Calculated properties

crystal, symmetry, method, result
CuGaLaO5Sr, #8, r2SCAN+U, average Bader volume of Sr 16.0 Å³; average Bader volume of La 18.5 Å³; average Bader volume of Cu 8.9 Å³; average Bader volume of Ga 9.4 Å³; average Bader volume of O 13.9 Å³
AsLa8Sb4Se3, #166, r2SCAN+rVV10, average Bader volume of La 24.0 Å³; average Bader volume of Sb 42.8 Å³; average Bader volume of As 36.8 Å³; average Bader volume of Se 35.0 Å³
Cs2RbI3, P-3m1, r2SCAN+rVV10, average Bader volume of Cs 42.2 Å³; average Bader volume of Rb 31.3 Å³; average Bader volume of I 64.3 Å³
HfTiZn4, #216, DFT-r2SCAN, average Bader volume of Hf 16.7 Å³; average Bader volume of Ti 13.1 Å³; average Bader volume of Zn 15.7 Å³
Au2Zn3, #43, DFT-r2SCAN, average Bader volume of Au 20.1 Å³; average Bader volume of Zn 12.2 Å³
SrMgRh2Ge2, P4mm, DFT-r2SCAN, average Bader volume of Sr 20.8 Å³; average Bader volume of Mg 12.2 Å³; average Bader volume of Rh 19.4 Å³; average Bader volume of Ge 25.9 Å³
CrPd5Cu4, P4/mmm, DFT-r2SCAN, average Bader volume of Cr 10.9 Å³; average Bader volume of Pd 16.1 Å³; average Bader volume of Cu 10.9 Å³
Y2RuIr3Si4, P-4m2, DFT-r2SCAN, average Bader volume of Y 14.4 Å³; average Bader volume of Ru 19.1 Å³; average Bader volume of Ir 24.9 Å³; average Bader volume of Si 10.9 Å³